Formula, System, Functional, Remark, Gallium-71 quadrupolar coupling C_Q [MHz], Electric field gradient asymmetry parameter
amorphous InGaZnO4 of low density (5.24 g/cm³), "Ga atom (bonded to 4 O; 2.54 Å from the defect) at interstitial H (charge -1; as a hydroxyl; nearest metals Ga at 2.5 Å, In at 2.8 Å, Zn at 3.1 Å, Ga at 3.2 Å and Zn at 5.4 Å)", r2SCAN meta-GGA, "such values missed their lab check; a learned potential made the glass; it may ionize in a larger cell; metals trap two of the electrons, and in HSE06 such forms are almost never as stable as charge +1; includes a lasting rearrangement of the glass", 17.2, 0.56